DFT results

HISS gives CaAg$_{3}$Ga$_{2}$ [Cmmm, orthorhombic] ((001)-plane biaxial strain: +2%) a cell volume per atom of 20 Å³ per atom. LDA+U gives CuAgCdSiS$_{2}$Te$_{2}$ [C2, monoclinic] a cell volume per atom of 23 Å³ per atom. GFN1-xTB (tight binding) predicts that aluminum phosphide [P4$_{2}$/mnm, tetragonal] ((100)-plane biaxial strain: +1.5%) has a cell volume per atom of 23 Å³ per atom. rVV10 predicts that IBr$_{3}$ [P$\bar{1}$, triclinic] (at 3 GPa) has a cell volume per atom of 30 Å³ per atom. r²SCAN gives Ni2AuSn [Fm-3m] a cell volume per atom of 14 Å³ per atom. PET-OMAD-S+D3(BJ) (machine-learned potential) gives K2TeBr4I2 [C2/m] a cell volume per atom of 33 Å³ per atom. GGA-PBEsol gives In$_{4}$HfO$_{8}$ [C2/m, monoclinic] a cell volume per atom of 15 Å³ per atom. vdW-DF2 gives NiC$_{2}$N$_{2}$SeS [Cm, monoclinic] a cell volume per atom of 18 Å³ per atom. rigid-ion Morse (force field) gives ordered Zr$_{0.75}$Ti$_{0.25}$O$_{2}$ [P$\bar{4}$3m, cubic] a cell volume per atom of 11 Å³ per atom. SCAN predicts that NiAs-type barium oxide [P6$_{3}$/mmc, hexagonal] (+1.2% uniaxial deformation along [1$\bar{1}$00]) has a cell volume per atom of 21 Å³ per atom. BEEF-vdW gives YZrCu$_{2}$Ga$_{2}$ [P$\bar{6}$m2, hexagonal] a cell volume per atom of 18 Å³ per atom. r2SCAN+rVV10 predicts that ordered FrMnBr$_{0.5}$Cl$_{2.5}$ [Amm2, orthorhombic] (remark: not the ground state) has a cell volume per atom of 29 Å³ per atom.